Computed values

[r2SCAN ΔSCF on r2SCAN+rVV10 geometries] bare (-111) surface of monoclinic ZrO2, surface Zr atom (bonded to 7 O, and to F of the adsorbate; 1.4 Å below the adsorbate-free surface's top heavy atom) beside reacted CF2 (split into CF (on O and Zr) and F (on Zr)), coverage 0.75 per nm² (remark: its lab check passed, but had no case like this; other products may be lower; less sure for a transition metal in a compound): Zr 3d5/2 binding energy shift relative to the substrate peak = -0.22 eV, Zr 3d5/2 XPS shift due to initial-state effects, measured from the substrate's own peak = -0.33 eV, core-hole screening contribution to the Zr 3d5/2 BE shift relative to the substrate signal = 0.11 eV